Calculated properties

Calculations on In2SnSr3 (space group Cmmm) with r2SCAN meta-GGA yield a nearest-neighbour bond length d(Sr–In) of 3.43 Å and a nearest-neighbour bond length d(Sr–Sn) of 3.44 Å.